DFT results

Task: estimate the RPBE result for the Σ37 (743)[-111] symmetric tilt grain boundary in CsCl-type RhAl (remark: not checked against measurements; the work of separation may be too high; may not be converged; may depend on the cell's size).
Answer: work of separation 2.71 J/m²

Q: What does GGA-PBEsol give for polar orthorhombic (Pca2_1) HfO2, Mo on 12.5% of cation sites, compensating cation vacancies on 6.25% of cation sites (zero stress, single Hf26Mo4O64 SQS, single domain, axis 1 ∥ long axis, axis 3 ∥ P (fluorite reference)) (remark: not checked against measurements; uncertain, as one strain is very soft)?
A: The piezoelectric constant d31 is -11.1 pm/V, the piezoelectric constant d32 is -4.4 pm/V, the piezoelectric constant d15 is -13.8 pm/V and the piezoelectric constant d24 is 10.2 pm/V.

Task: estimate the r²SCAN result for TaN (P-6m2) (WC prototype, [0001] tensile loading, all other stresses zero) (remark: past the first instability in r2SCAN).
Answer: volume change (at 32.5% tensile strain) 27.7 %, volume change (at 35% tensile strain) 30.1 % and volume change (at 37.5% tensile strain) 32.0 %

Q: What does scalar-relativistic r2SCAN give for a free pair of neutral strontium and lutetium atoms (lowest-energy electronic solution found)?
A: The energy of the next electron configuration found above the lowest (0.35 Å apart) is 0.82 eV, the energy of the next electron configuration found above the lowest (0.4 Å apart) is 0.63 eV, the energy of the next electron configuration found above the lowest (0.45 Å apart) is 0.53 eV, the energy of the next electron configuration found above the lowest (0.5 Å apart) is 0.24 eV, the energy of the next electron configuration found above the lowest (0.6 Å apart) is 0.19 eV and the energy of the next electron configuration found above the lowest (0.7 Å apart) is 0.14 eV.

Task: estimate the ωB97M-V/C-PCM//B3LYP-D4 result for the cleavage of the Ga–O bond of [Ga(OH)3-OSi(OH)3]⁻ (a cluster model for gallium silicate) by HF2⁻ in water (with 3 extra explicit water molecules and 1 M etchant, route where the new group first attaches to the metal) (remark: this method missed its lab check; continuum solvation is poor at so high a charge; the metal has fewer neighbors than in many solids, so may react far more easily than its film; the metal may hold too few waters; ωB97M-V's barriers on metals are below measured ones; forms with a further bridge, which can be much lower, were left out).
Answer: Gibbs energy barrier at 25 °C (largest rise from the reactants or any minimum reached first) 42.8 kJ/mol and log10 of the Eyring rate per bond in s⁻¹ (25 °C, 1 mol/L of etchant) 5.3

Task: estimate the GGA-PBEsol result for a SrTiO3-based perovskite alloy with 1 Zn on the Ti sublattice and 2 La on the Sr sublattice per 8 formula units (lowest-energy configuration found, zero stress, space group P1, pseudocubic axes with a ≤ b ≤ c) (remark: not checked against measurements; the cell is polar, so this may be a frozen ferroelectric's response; omits the quantum motion that keeps real SrTiO3 non-polar; includes local shifts around the defects).
Answer: ionic polarization from formal charges 13.5 μC/cm²

Task: estimate the ωB97X-D3(BJ) result for gaseous SnOF2 (name: difluorooxotin).
Answer: Hirshfeld charge on the Sn atom 0.95 e, Hirshfeld charge on the O atom -0.43 e and Hirshfeld charge on each F atom -0.26 e

Q: What does r2SCAN+rVV10//rev-vdW-DF2 give for the reaction CH2CHCC* → CHCHCC* + H* on Al-terminated Al3Ta(110) (remark: the same calculation in rev-vdW-DF2 missed its lab check)?
A: The activation barrier from the adsorbed reactant is 1.22 eV.

Q: What does RPBE give for Ni_6 supported on the 0.25 ML (2×2) phase of hcp-bound O on Ru(0001) (no reaction with the surface) (remark: the same calculation in r2SCAN+rVV10 missed its lab check; a larger cell may hold a lower, longer shape; rests on an intact structure that is metastable against reacting with the surface)?
A: The energy of the heaped or upright form less the flat-lying form is 0.55 eV.

Task: estimate the r2SCAN+rVV10 result for the etch step (*N)2(*NH)Hf(NH2) + HF(g) + H2O(g) → (*N)2(*NH)HfF + H2O(g) + NH3(g) (HF replacing NH2, with H2O as the proton's relay; Hf in place of the reacting Si atom; the site also has a dative bond to *NH) on (0001)-oriented β-Si3N4 covered by NH2 and NH species at respective areal densities of 6.0 and 6.0 per nm² (lateral cell size: 1.50 nm²) (remark: the saddle covers only a later part of the step; the saddle may be that of another motion).
Answer: zero-point correction to the activation barrier (from the start of the path) -0.06 eV and zero-point correction to the transition-state energy (relative to the separated reactants) 0.25 eV

Q: What does r2SCAN+rVV10 give for the reaction SiH2Cl2(g) → SiHCl2* + H* (dissociative adsorption) at the two atoms of one dimer (bare Si and bare Si) on clean Si(001)-2×1 with a single C atom immediately beneath the site (2.36 nm² simulation cell)?
A: The length of the new Si-Si bond in the product is 2.34 Å and the length of the new H-Si bond in the product is 1.49 Å.

Q: What does ωB97X-D3(BJ) give for gaseous CHF3⁺ (doublet, cation of: trifluoromethane)?
A: The C-H distance is 1.396 Å, the C-F distance (center to ligand) is 1.275 Å, the F-C-F angle is 117 degrees and the F-C-H angle is 100 degrees.

Q: What does HSE06 on r2SCAN geometries give for an In atom (neighbours O at 2.05, 2.09, 2.10 and 2.16 Å; H at 1.97 Å; nearest metal Ga at 2.94 Å; 1.97 Å from the defect) at an O vacancy holding one H (charge 0; as H on metal; the missing O was bonded to 1 Ga and 2 Zn; nearest metals Ga at 1.7 Å, Zn at 1.8 Å, Zn at 1.8 Å, In at 3.1 Å and Zn at 3.5 Å) in amorphous InGaZnO4 of low density (5.24 g/cm³) (remark: not checked against measurements; a learned potential made the glass; it may ionize in a larger cell; this method's Ga and In couplings were 30 to 70% too small in two measured radicals; the isotropic part lacks core polarization; this form is never the stable one in HSE06)?
A: The isotropic ¹¹⁵In hyperfine coupling is 462 MHz, the principal ¹¹⁵In hyperfine value (smallest in size) is 438 MHz, the principal ¹¹⁵In hyperfine value (middle in size) is 440 MHz and the principal ¹¹⁵In hyperfine value (largest in size) is 507 MHz.

Task: estimate the RPBE//rev-vdW-DF2 result for a (20-21)-oriented VSi2 surface (P6222) (outer planes as cut: VSi2/Si/VSi/VSi2 at depths of 0.0/0.6/0.7/1.3 Å) (remark: not checked against measurements).
Answer: surface energy 2.06 J/m2

Q: What does transition-state theory on rev-vdW-DF2//r2SCAN+rVV10 give for the reaction O-H* + Ru(EtCp)2 → O-Ru(EtCp)* + EtCpH (Ru(EtCp)2 = bis(ethylcyclopentadienyl)ruthenium) at a full inhibitor layer of butanethiol (bound by BuSH + OH* → C4H9S* + H2O; 3.0 per nm²), less one molecule per cell, on hydroxylated monoclinic ZrO2(-111), with 4.5 bridging OH per nm² (1.33 nm² cell, gas at 10 Pa) (remark: not checked against measurements; from a constrained structure, not a true saddle; other bonds change too; with estimated vibrations)?
A: The log10 of the reverse rate constant in s⁻¹ (250 °C) is 10.6.

Task: estimate the r2SCAN+rVV10 result for Zr adsorbed on free-standing single-layer 2H-MoS2 (remark: the same atoms are lower as another defect; not checked against measurements).
Answer: formation energy when neutral (from hcp Zr) 2.98 eV

Task: estimate the BEEF-vdW on rev-vdW-DF2 geometries result for an ordered monolayer of the thiol C12H23F3S (R-SH → RS* + ½ H2, R = 12,12,12-trifluorododecyl) on bare Cu(111) (3.64 molecules per nm², 1 per cell) (remark: not checked against measurements).
Answer: work function of the uncoated surface 4.99 eV

Task: estimate the rev-vdW-DF2 result for As replacing one Ni atom at a depth of 0.7 Å in Ni-terminated δ-Ni2Si(100) (axis convention b < a < c, As relaxes away from the substitutional site) (remark: this method missed its lab check on pure metals; the clean slab may be magnetic).
Answer: substitution energy (As taken from gaseous AsH3 minus 3/2 H2, Ni returned to ferromagnetic solid Ni) -0.67 eV

Task: estimate the RPBE//rev-vdW-DF2 result for the reaction SiClN(CH3)2* → SiN(CH3)2* + Cl* on Si-terminated TaSi2(10-12) (remark: not checked against measurements).
Answer: reaction energy (each species adsorbed separately) -0.28 eV

Task: estimate the RPBE//r2SCAN+rVV10 result for the reaction MgCl2(NH3)2* + 2 H* (on O) → Mg vacancy holding 2 H + MgCl2(NH3)2(g) at a top Mg atom (originally bonded to 5 O) on bare MgO(100) (1.41 nm² cell) (remark: not checked against measurements; a state may be metastable).
Answer: desorption energy of the etch product 0.80 eV

Task: estimate the harmonic transition-state theory on rev-vdW-DF2 result for SiFCH3* → SiCH3* + F* on Mo(110) (remark: this method missed its lab check on barriers).
Answer: log10 of the forward rate constant in s⁻¹ (200 °C) 11.1, log10 of the forward rate constant in s⁻¹ (300 °C) 11.4, log10 of the forward rate constant in s⁻¹ (400 °C) 11.7 and log10 of the backward rate constant in s⁻¹ (300 °C, per site at unit coverages) 6.1

Task: estimate the B2GP-PLYP-D3(BJ)//ωB97X-D3(BJ) result for the gas-phase ion-pair formation e⁻ + Nb(NtBu)H → Nb(NtBu)⁺ + H⁻ + e⁻ (remark: not checked against measurements).
Answer: thermochemical threshold energy at 0 K 8.69 eV

Q: What does r²SCAN give for the Σ51 (117)[1-10] symmetric tilt grain boundary in diamond-cubic Si (remark: may depend on the cell's size)?
A: The shortest Si-Si distance is 2.30 Å.

Task: estimate the HSE06 on r2SCAN geometries result for a Zn atom (bonded to 4 O; 2.90 Å from the defect) at interstitial H (charge -1; as H on metal; nearest metals Zn at 1.6 Å, Zn at 1.9 Å, Zn at 2.4 Å, Zn at 2.4 Å and Zn at 2.9 Å) in amorphous indium zinc oxide with an atomic In:Zn ratio of 1:5 (remark: such values missed their lab check; a learned potential made the glass; usually not the lowest form at this charge).
Answer: quadrupole coupling C_Q of ⁶⁷Zn -18.0 MHz